According to DFT (r2SCAN), P at the Al position in corundum (Al<sub>2</sub>O<sub>3</sub>) (charge -2, atom: P with 3 O at 1.93 to 1.94 Å and 1 Al at 2.51 Å, part of the defect) has a Bader charge of P (ground state) of 0.58 e. According to DFT (r2SCAN), P_Ti substitutional defect in amorphous TiN (averaged over sites) (remark: a learned potential made the glass) has a Bader charge of P of 1.06 e, a Bader volume of P of 13.0 Å³, a magnetic moment of P of 0.0 μB and a distance from P to its nearest atom of 1.70 Å. At the DFT (r2SCAN) level, P on N's site next to interstitial N in wurtzite GaN (P63mc) (charge -1, atom: P with 1 N at 1.69 Å and 3 Ga at 2.14 to 2.40 Å, part of the defect) shows a Bader charge of P (ground state) of -0.09 e. At the r2SCAN (VASP) level, P_C at the ISF on the (111) plane in SiC (F-43m, No. 216) (in the q = +1 charge state) shows a Bader charge of P (on the site nearest the fault plane) of -2.1 e, a shortest P-Si distance (on the site nearest the fault plane) of 2.144 Å, a displacement of P off its site (on the site nearest the fault plane) of 0.01 Å, a Bader charge of P (far from the fault) of -2.0 e, a shortest P-Si distance (far from the fault) of 2.141 Å and a displacement of P off its site (far from the fault) of 0.01 Å. According to DFT (r2SCAN), P<sub>i</sub> diffusion in Ru (P6<sub>3</sub>/mmc, No. 194) (highest TS for [001] diffusion, P–Ru coordination number 3) has a Bader charge of P of 0.60 e and a Bader volume of P of 8.9 Å³. At the r2SCAN on r2SCAN+rVV10 geometries level, a P atom (bonded to 3 H, and to Cu of the surface) of intact adsorbed PH3 on bare (111)-oriented copper surface (adsorbate coverage of 1.14 per nm²) shows a Bader charge of P (ground state) of 1.54 e, a Bader charge of P (with the core hole, counting its charge) of 0.30 e and an adsorbate's gain of Bader electrons with the core hole (which overstates the charge transfer) of 0.70. According to DFT (r2SCAN), C at the N position complexed with P at the Si position in β-Si<sub>3</sub>N<sub>4</sub> (charge 0, on the N site with 3 Si at 1.73 to 1.74 Å, atom: P with 1 C at 1.66 Å and 3 N at 1.69 Å, part of the defect) has a Bader charge of P (ground state) of 3.27 e. According to DFT (r2SCAN), phosphorus on the silicon sublattice at the (110) stacking fault in MoSi<sub>2</sub> (I4/mmm, No. 139) (R = 1/4[1-11]) has a Bader charge of P (on the site nearest the fault plane) of -0.78 e, a distance from P to its nearest atom (on the site nearest the fault plane) of 2.525 Å, a Bader charge of P (far from the fault) of -0.76 e, a distance from P to its nearest atom (far from the fault) of 2.552 Å and a relaxation volume (far from the fault) of -0.6 Å³.